Simulation summary

With PBEsol on HSE06 geometries, we obtain for N on O's site with added H (charge +6; 1.2 Å into the amorphous In3GaZn2O8 from the interface; nearest its centre are H at 1.2 Å, N at 1.2 Å and O at 1.3 Å) in a stack of bilayer of a-HfO2 on top of a-In3GaZn2O8 (remark: atoms' shifts narrowly missed their lab check; one small model of the interface; includes a wider rearrangement of the stack; atoms move off their sites) an initial-state O 1s binding-energy shift caused by the defect (one atom 1.3 Å from the defect's centre) of 2.91 eV, an initial-state O 1s binding-energy shift caused by the defect (one atom 1.8 Å from the defect's centre) of 1.57 eV, an initial-state O 1s binding-energy shift caused by the defect (one atom 2.5 Å from the defect's centre) of 2.40 eV, an initial-state Zn 2p binding-energy shift caused by the defect (one atom 2.5 Å from the defect's centre) of 0.62 eV, an initial-state O 1s binding-energy shift caused by the defect (one atom 2.8 Å from the defect's centre) of 1.14 eV and an initial-state Hf 4f binding-energy shift caused by the defect (one atom 3.0 Å from the defect's centre) of 1.31 eV.

Calculations on an O vacancy with 2 Al in place of Hf and Zr beside it (charge -2; 1.0 Å into the orthorhombic Hf0.5Zr0.5O2 from the interface; nearest its centre are O at 1.9 Å, Si at 1.9 Å and Al at 2.0 Å) in a stack of orthorhombic Hf0.5Zr0.5O2(100) on amorphous SiO2 with PBEsol on HSE06 geometries (remark: atoms' shifts narrowly missed their lab check; one small model of the interface; the alloy is an ordered stand-in) yield an initial-state O 1s binding-energy shift caused by the defect (one atom 3.6 Å from the defect's centre) of -0.91 eV, an initial-state Zr 3d binding-energy shift caused by the defect (one atom 3.7 Å from the defect's centre) of -0.17 eV, an initial-state Si 2p binding-energy shift caused by the defect (one atom 3.7 Å from the defect's centre) of -0.33 eV, an initial-state O 1s binding-energy shift caused by the defect (one atom 3.7 Å from the defect's centre) of -0.63 eV, an initial-state O 1s binding-energy shift caused by the defect (one atom 4.4 Å from the defect's centre, the lower in value of 2 sorts there) of -0.58 eV and an initial-state O 1s binding-energy shift caused by the defect (one atom 4.4 Å from the defect's centre, the higher in value of 2 sorts there) of -0.23 eV.

With PBEsol on HSE06 geometries, we obtain for an O vacancy (charge 0; 4.2 Å into the amorphous ZrO2 from the interface; nearest its centre are Zr at 1.8 Å, Zr at 1.9 Å and O at 1.9 Å) in a stack of amorphous ZrO2 on amorphous Al2O3 (remark: atoms' shifts narrowly missed their lab check; one small model of the interface; includes a wider rearrangement of the stack) an initial-state O 1s binding-energy shift caused by the defect (one atom 2.9 Å from the defect's centre) of -0.03 eV, an initial-state O 1s binding-energy shift caused by the defect (one atom 3.0 Å from the defect's centre) of -0.11 eV, an initial-state Zr 3d binding-energy shift caused by the defect (one atom 3.0 Å from the defect's centre) of -0.31 eV, an initial-state O 1s binding-energy shift caused by the defect (one atom 3.1 Å from the defect's centre) of -0.16 eV, an initial-state O 1s binding-energy shift caused by the defect (one atom 3.2 Å from the defect's centre, the lower in value of 2 sorts there) of -0.20 eV and an initial-state O 1s binding-energy shift caused by the defect (one atom 3.2 Å from the defect's centre, the higher in value of 2 sorts there) of -0.05 eV.